crystal; space group; theory; remark; total magnetic moment per atom [μ_B/atom]
chromium niobium sulfide (CrNb4S8); R3m; r2SCAN+rVV10; the magnetic order is undecided; 0.22
nickel palladium indium telluride (Ni2Pd11InTe4); P4/mmm; GGA-PBEsol; -; 0.00
InGeO; C2/c; r²SCAN; -; 0.00
rhenium carbide (Re2C); P63mc; r²SCAN; -; 0.00
scandium tungsten oxide (Sc3WO6); Ia-3; r2SCAN+U; -; 0.00
Co2Sb2O5; P21/c; r2SCAN+U+rVV10; -; 0.00
strontium titanium oxide (SrTiO); P-1; r²SCAN; -; 0.00
LiZnP; F-43m; LAK; -; 0.00
TiW2O7; I-4m2; HSE06+D3; -; 0.04
thorium boride (ThB); Cmcm; r²SCAN; -; 0.00
P2O5; C2; r²SCAN; -; 0.00
BaMn2Sb2; I4/mmm; r²SCAN; -; 0.00
AlCdGeAs3; P4/nmm; r2SCAN+rVV10; -; 0.00
AgMg2InS4; Cm; r²SCAN; -; 0.00
CrAlO4F; C2/c; r2SCAN+rVV10; -; 0.00
LiMgPdSn-type RuCoVSi; -; r²SCAN; -; 0.50